Calculated properties

amorphous In-Ga-Zn oxide (In:Ga:Zn = 2:3:1), In atom (with a share of the trapped electrons; neighbours O at 2.08, 2.22, 2.25 and 2.56 Å; nearest metal Ga at 2.68 Å; 5.34 Å from the defect) at interstitial H (charge -1; as a hydroxyl; nearest metals Ga at 2.6 Å, Ga at 2.6 Å, Ga at 2.8 Å, Ga at 3.4 Å and Zn at 3.4 Å) by DFT-r2SCAN (remark: a learned potential made the glass; it may ionize in a larger cell; metals trap two of the electrons, and in HSE06 such forms are almost never as stable as charge +1) -> defect-induced increase in the s-electron population of the atom's sphere 0.17